Calculated properties

BaSnO<sub>3</sub> perovskite, (001) film, -1% epitaxial strain, P4/mmm structure
functional: r²SCAN+rVV10
remark: not checked against measurements; functionals give different space groups
effective number of nearest neighbors around Sn: 6
maximum displacement of tin atoms from their ideal sites: 0.00 Å
maximum displacement of oxygen atoms from their ideal sites: 0.00 Å